First-principles data

| Formula | Space group | Theory | Result |
|---|---|---|---|
| La2OSBr2 | Pmc2_1 | r2SCAN+rVV10 shifted to the HSE06 gap | refractive index at long wavelengths 2.12; electronic permittivity 4.49; refractive index at 589 nm 2.19; birefringence at long wavelengths 0.068; birefringence at 589 nm 0.075; Abbe number 22 |
| Ba3Al3N5 | P-1 | r2SCAN shifted to the HSE06 gap | refractive index at long wavelengths 2.30; electronic permittivity 5.30; refractive index at 589 nm 2.41; birefringence at long wavelengths 0.137; birefringence at 589 nm 0.183; Abbe number 14 |
| Gd2RuO6 | C2/c | r2SCAN shifted to the HSE06 gap | refractive index at long wavelengths 2.34; electronic permittivity 5.50; refractive index at 589 nm 2.54; birefringence at long wavelengths 0.142; birefringence at 589 nm 0.198; onset of direct absorption at 1 per μm 2.35 eV |
| NaGaCl3 | P2_1/c | r2SCAN+rVV10 shifted to the HSE06 gap | refractive index at long wavelengths 1.71; electronic permittivity 2.94; refractive index at 589 nm 1.75; birefringence at long wavelengths 0.033; birefringence at 589 nm 0.036; Abbe number 31 |
| NbO2I | Pnma | r2SCAN+rVV10 shifted to the HSE06 gap | refractive index at long wavelengths 2.52; electronic permittivity 6.34; refractive index at 589 nm 2.87; birefringence at long wavelengths 0.115; birefringence at 589 nm 0.243; onset of direct absorption at 1 per μm 1.92 eV |
| Mn2Br3Cl | C2/m | r2SCAN+U+rVV10 shifted to the HSE06 gap | refractive index at long wavelengths 1.91; electronic permittivity 3.67; refractive index at 589 nm 1.96; birefringence at long wavelengths 0.044; birefringence at 589 nm 0.049; Abbe number 32 |
| Ba3Si4As6 | P2_1/m | r2SCAN+rVV10 shifted to the HSE06 gap | refractive index at long wavelengths 3.11; electronic permittivity 9.66; refractive index at 589 nm 3.66; birefringence at long wavelengths 0.179; birefringence at 589 nm 0.179; onset of direct absorption at 1 per μm 1.72 eV |
| Bi2Mg4O9 | P-3c1 | r2SCAN shifted to the HSE06 gap | refractive index at long wavelengths 2.06; electronic permittivity 4.26; refractive index at 589 nm 2.17; birefringence at long wavelengths 0.086; birefringence at 589 nm 0.099; Abbe number 11 |
| Na2CuAlAs2 | Ibam | r2SCAN shifted to the HSE06 gap | refractive index at long wavelengths 2.99; electronic permittivity 8.95; refractive index at 589 nm 3.55; birefringence at long wavelengths 0.250; birefringence at 589 nm 0.364; onset of direct absorption at 1 per μm 1.75 eV |
| Mg2MnF6 | P4_2/mnm | r2SCAN+U shifted to the HSE06 gap | refractive index at long wavelengths 1.42; electronic permittivity 2.01; refractive index at 589 nm 1.42; birefringence at long wavelengths 0.018; birefringence at 589 nm 0.018; Abbe number 100 |
| SrGd2O4 | Fd-3m | r2SCAN shifted to the HSE06 gap | refractive index at long wavelengths 1.88; electronic permittivity 3.53; refractive index at 589 nm 1.91; Abbe number 37; onset of direct absorption at 1 per μm 5.23 eV; calculated onset above band gap 0.34 eV |
| MgGa2Te4 | I-4 | r2SCAN shifted to the HSE06 gap + SOC | refractive index at long wavelengths 2.80; electronic permittivity 7.82; refractive index at 589 nm 3.28; birefringence at long wavelengths 0.021; birefringence at 589 nm 0.059; onset of direct absorption at 1 per μm 2.20 eV |